{"formula": "Zr2Al3", "sg": "Fdd2", "xc": "r2SCAN meta-GGA", "product of λ and the phonons' mean square energy in r2SCAN, with any correction for spin-orbit coupling [meV²]": 186, "logarithmic mean energy of the phonons that couple [meV]": 19.4}
{"formula": "MgAg6Sn(001)", "sg": "Pmm2", "xc": "r2SCAN meta-GGA", "surface energy [J/m²]": 0.76}